Calculated properties

Co2FeTi (P4/mmm) / r2SCAN / Ti 3d projected DOS at the Fermi level (states/eV per Ti atom) 0.99 / Fe 3d projected DOS at the Fermi level (states/eV per Fe atom) 0.49 / Co 3d projected DOS at the Fermi level (states/eV per Co atom) 0.22
Zn7Au4La3 (C2/m) / r2SCAN / 46 component of the elastic stiffness tensor in Voigt notation -7.3 GPa
CH3NH3SnBr3 (Pm) / r²SCAN+rVV10 shifted to the HSE06 gap / refractive index in the long-wavelength limit 2.29 / ε_∞ 5.22 / refractive index n (λ = 589 nm) 2.56 / zero-frequency electronic birefringence Δn(0) 0.212 / birefringence at 589 nm 0.318 / optical absorption edge at 1 μm⁻¹ (direct transitions only) 1.34 eV
Rh2CuZn (P4/mmm) / r2SCAN / Curie temperature (Tc) 184 K / T_MFA 230 K / Curie–Weiss temperature 230 K / magnon bandwidth 376 meV
CaCu4Si3 (P4/mmm) / r2SCAN / ε_2^inter(3 eV) 5.7 / ε_2^inter(5 eV) 7.6
Zn4RuSc2 (P4/nmm) / r2SCAN / principal EFG component V_zz at the Ru site 19.0 ×10²¹ V/m² / electric field gradient asymmetry η at the ruthenium nucleus 0.00 / abs(C_Q) for Ru 211 MHz / frequency of the uppermost Ru NQR line 63.4 MHz / principal EFG component V_zz at the Zn site -4.30 ×10²¹ V/m² / electric field gradient asymmetry η at the zinc nucleus 0.70
AlGa2In (Pmmm) / r2SCAN / plasma frequency 9.59 eV / square root of the mean-square Fermi velocity 13.3 ×10⁵ m/s / interconnect figure of merit ρλ 7.57 ×10⁻¹⁶ Ω m² / ω_p,min 9.34 eV / maximum plasma energy ħω_p 10.06 eV / resistivity–mean free path product along the best axis 6.89 ×10⁻¹⁶ Ω m²
Mn3Li5O8 (P1) / r²SCAN+U / Mn–O nearest-neighbor distance 1.85 Å / Li–O nearest-neighbor distance 1.94 Å
HfMn6GaSn5 (P-6m2) / r2SCAN / average Bader volume of Hf 17.1 Å³ / average Bader volume of Mn 13.6 Å³ / average Bader volume of Ga 18.5 Å³ / average Bader volume of Sn 23.3 Å³
AlCu (Pm-3m) / r2SCAN / ⟨q_Bader⟩(Cu) -1.54 e / ⟨q_Bader⟩(Al) 1.54 e
Cd11Sr (I4_1/amd) / r2SCAN / shear modulus G 26.1 GPa / Young's modulus 67.7 GPa / transverse contraction ratio 0.29 / density 7.94 g/cc / hydrostatic bulk modulus 54.9 GPa / Ranganathan–Ostoja-Starzewski anisotropy index 0.13 [experimental value: density = 7.91 g/cm³ (BaCd11 type, X-ray density, X-ray powder diffraction)]
Ir2RuNi (Pmmm) / r2SCAN / average Bader volume of Ni 9.8 Å³ / average Bader volume of Ru 12.7 Å³ / average Bader volume of Ir 15.1 Å³
Cd2MgS3 (Cmc2_1) / r2SCAN / electron effective mass 0.23 m₀
NpSc2K2Se6 (C2/m) / r²SCAN+rVV10 / electron effective mass 3.90 m₀
ZnRuMg2 (Imm2) / r2SCAN / average Bader volume of Mg 5.8 Å³ / average Bader volume of Ru 30.6 Å³ / average Bader volume of Zn 20.6 Å³
Ag2Mg3La (C2/m) / r2SCAN / principal EFG component V_zz at the La site 3.30 ×10²¹ V/m² / electric field gradient asymmetry η at the lanthanum nucleus 0.03 / abs(C_Q) for La 16.4 MHz / frequency of the uppermost La NQR line 3.52 MHz
Rh2NiFe (P4/mmm) / r2SCAN / unscreened intraband plasma energy 6.23 eV / lowest bare plasma energy over all polarisations 5.88 eV / lowest volume plasmon energy E_p 23.20 eV / plasmonic quality factor −ε_1/ε_2 at 633 nm 0.32 / percentage of solar radiation absorbed by an opaque slab 30 % / T_vis of a 10 nm film 13 %
CoPd4Pt4 (I4/mmm) / r2SCAN / principal EFG component V_zz at the Co site -2.48 ×10²¹ V/m² / electric field gradient asymmetry η at the cobalt nucleus 0.00 / abs(C_Q) for Co 25.1 MHz / frequency of the uppermost Co NQR line 5.39 MHz / principal EFG component V_zz at the Pd site 1.26 ×10²¹ V/m² / electric field gradient asymmetry η at the palladium nucleus 0.05
Ca2CoGa3 (P63/mmc) / r2SCAN / ⟨q_Bader⟩(Ca) 1.29 e / ⟨q_Bader⟩(Co) -0.59 e / ⟨q_Bader⟩(Ga) -0.67 e
C14H12CdN6O2S2 (P2_1/c) / HSE06 / calculated band gap 3.41 eV
LaMgCu2Zn2 (P-3m1) / r2SCAN / Cu–Zn nearest-neighbor distance 2.48 Å / Mg–Cu nearest-neighbor distance 2.81 Å / La–Zn nearest-neighbor distance 3.29 Å
In2SrGeSi (P3m1) / r2SCAN / 11 component of the elastic stiffness tensor in Voigt notation 106 GPa / 12 component of the elastic stiffness tensor in Voigt notation 28.6 GPa / 13 component of the elastic stiffness tensor in Voigt notation 26.9 GPa / 33 component of the elastic stiffness tensor in Voigt notation 76.3 GPa / 44 component of the elastic stiffness tensor in Voigt notation 23.5 GPa / 14 component of the elastic stiffness tensor in Voigt notation 2.1 GPa
Gd2MnN3 (Immm) / HSE06 / calculated band gap 1.13 eV
Nb2CTeS (P3m1) / r²SCAN+rVV10 (remark: metallic, and in good metals electrons carry most of the heat) / κ_e at room temperature (Wiedemann–Franz, r2SCAN) 5.2 W/mK / B/G ratio 1.47 / longitudinal acoustic velocity 4.57 km/s / transverse elastic wave velocity v_t 2.73 km/s / average elastic wave velocity v_m 3.02 km/s / θ_D 345 K / glass limit of κ_lat 0.82 W/mK